## reaction Ni(Me-amd)2(g) + 3 SiH2I2(g) → NiSi(s) + 2 CH3NC(CH3)NCH2(g) + 2 SiHI3(g) + 3 H2(g), Me-amd: N,N'-dimethylacetamidinate
ωB97M(2) with measured sublimation enthalpies and rev-vdW-DF2's formation energy of the solid results
remark: the same calculation in ωB97M-V missed its lab check
heat of reaction at 298 K (ΔH): 1.09 eV

## reaction Mo(N(CH3)2)4(g) → Mo(s) + 2 HN(CH3)2(g) + 2 CH3NCH2(g)
CCSD(T) with measured sublimation enthalpies results
heat of reaction at 298 K (ΔH): -0.06 eV

## reaction Ir(EtCp)(cod)(g) + 15/2 N2H4(g) → Ir(s) + 15 HCN(g) + 18 H2(g), cod: 1,5-cyclooctadiene
CCSD(T) with measured sublimation enthalpies results
heat of reaction at 298 K (ΔH): 11.45 eV

## the reaction Rh(acac)3(g) + 9 HCOOH(g) → Rh(s) + 24 CO(g) + 39/2 H2(g), acac: acetylacetonate
ωB97M(2) with measured sublimation enthalpies results
remark: the same calculation in ωB97M-V missed its lab check
heat of reaction at 298 K (ΔH): 19.59 eV

## reaction NbH3Cp2(g) + Si2Cl6(g) + 5/2 H2(g) → NbSi2(s) + 2 CpH(g) + 6 HCl(g)
ωB97M-V with measured sublimation enthalpies and rev-vdW-DF2's formation energy of the solid results
remark: this method missed its lab check
heat of reaction at 298 K (ΔH): 3.50 eV

## the reaction Ru(CH2CHCHCH2)(PhEt)(g) + 12 O2(g) → Ru(s) + 12 CO2(g) + 8 H2(g), PhEt: ethylbenzene
ωB97M-V with measured sublimation enthalpies results
remark: this method missed its lab check
heat of reaction at 298 K (ΔH): -50.08 eV

## the reaction Ni(CH2CHCH2)Cp(g) + 2 SiH3CH3(g) → NiSi2(s) + 5 C2H2(g) + 6 H2(g)
CCSD(T) with measured sublimation enthalpies and rev-vdW-DF2's formation energy of the solid results
heat of reaction at 298 K (ΔH): 9.40 eV

## reaction 2 Ru(chd)(CO)3(g) + 3 SiH3N(CH3)2(g) → Ru2Si3(s) + 2 C6H6(g) + 3 CH3NCH2(g) + 6 CO(g) + 8 H2(g), chd: 1,3-cyclohexadiene
ωB97M-V with measured sublimation enthalpies and rev-vdW-DF2's formation energy of the solid results
remark: this method missed its lab check
heat of reaction at 298 K (ΔH): 2.87 eV

## the reaction 3 Mo(C6H6)2(g) + 2 SiH3Cl(g) → Mo3Si(s) + 6 C6H6(g) + SiCl2(g) + 3 H2(g)
ωB97M(2) with measured sublimation enthalpies and rev-vdW-DF2's formation energy of the solid results
remark: the same calculation in ωB97M-V missed its lab check
heat of reaction at 298 K (ΔH): -3.81 eV

## reaction 7/2 [Al(N(CH3)2)3]2(g) + TiF4(g) → Al3Ti(s) + 4 Al(N(CH3)2)2F(g) + 13 CH3NCH2(g) + 13/2 H2(g)
ωB97M-V with measured sublimation enthalpies and rev-vdW-DF2's formation energy of the solid results
remark: this method missed its lab check
heat of reaction at 298 K (ΔH): 23.61 eV

## the reaction MoCl4(g) + 12 SiHCl3(g) → MoSi2(s) + 10 SiCl4(g) + 6 H2(g)
CCSD(T) with measured sublimation enthalpies and rev-vdW-DF2's formation energy of the solid results
heat of reaction at 298 K (ΔH): -5.29 eV

## reaction WOF4(g) + 5 SiH3Cl(g) → WSi2(s) + 2 SiF2(g) + SiO(g) + 5 H2(g) + 5 HCl(g)
ωB97M-V with measured sublimation enthalpies and rev-vdW-DF2's formation energy of the solid results
remark: this method missed its lab check
heat of reaction at 298 K (ΔH): 2.64 eV

## reaction Co(iPr-amd)2(g) → Co(s) + HiPr-amd(g) + CH3CCH(g) + 2 CH3CN(g) + 1/2 C2H4(g) + 2 H2(g), HiPr-amd: N,N'-diisopropylacetamidine, iPr-amd: N,N'-diisopropylacetamidinate
ωB97M-V with measured sublimation enthalpies results
remark: this method missed its lab check
heat of reaction at 298 K (ΔH): 3.97 eV

## reaction 8 AlH3(N(CH3)3)(g) + RuCl2(CO)3(g) → RuAl6(s) + 2 AlCl(g) + 8 N(CH3)3(g) + 3 CO(g) + 12 H2(g)
ωB97M(2) with measured sublimation enthalpies and rev-vdW-DF2's formation energy of the solid results
remark: the same calculation in ωB97M-V missed its lab check
heat of reaction at 298 K (ΔH): 1.20 eV

## reaction 3 Rh(CH2CHCH2)(CO)2(g) + 8 SiH3Cl(g) → Rh3Si4(s) + 3 CH3CHCH2(g) + 4 SiCl2(g) + 6 CO(g) + 21/2 H2(g)
ωB97M(2) with measured sublimation enthalpies and rev-vdW-DF2's formation energy of the solid results
remark: the same calculation in ωB97M-V missed its lab check
heat of reaction at 298 K (ΔH): 0.73 eV

## reaction Co(acac)2(g) + 2 SiH4(g) → CoSi2(s) + 2 CH3CCH(g) + C2H4(g) + 2 CO(g) + 3 H2(g) + 2 H2O(g), acac: acetylacetonate
ωB97M(2) with measured sublimation enthalpies and rev-vdW-DF2's formation energy of the solid results
remark: the same calculation in ωB97M-V missed its lab check
heat of reaction at 298 K (ΔH): 3.39 eV